DFT results

Y2TaS5 [Pnma, #62] / r2SCAN+rVV10 (remark: the magnetic order is undecided) / maximum local moment m_max 0.50 μ_B / saturation magnetisation μ_0M_s 0.07 T / magnitude of the spin polarization at the Fermi level 96 % / energy of the lowest non-ferromagnetic order relative to the ferromagnetic state 2 meV per magnetic atom
ReIr7 [P4/mmm, #123] / DFT-r2SCAN / computed electronic band gap 0.00 eV
V2Fe4Si5 [Ibam, #72], u: 7.6, double counting: fixed, kelvin: 600 / PBEsol+DMFT at 600 K with U = 7.6 eV and a fixed double counting, paramagnetic / paramagnetic DMFT band gap 0.0 eV / DFT+DMFT mass enhancement factor 1.96 / Sommerfeld coefficient γ per formula unit from DMFT 62.9 mJ/(mol K²) / maximum persistent local magnetic moment along one axis in the paramagnetic state (DMFT) 0.75 μ_B / largest DMFT instantaneous local moment m_inst along the spin quantisation axis 1.95 μ_B
InGaS3 [P61, #169] / r2SCAN+rVV10 / net spin moment 0.00 Bohr magnetons per atom